We ran r2SCAN on P substituting for N in CrWCN (P3m1) (1 in 9) and found that its average DOS within approximately ±0.4 eV of the Fermi level is 0.498 states/eV per atom.
We ran r2SCAN on a (001)-oriented Ta11Ru surface (Immm) (6.9 Å film) and found that its average DOS within approximately ±0.2 eV of the Fermi level is 1.185 states/eV per atom.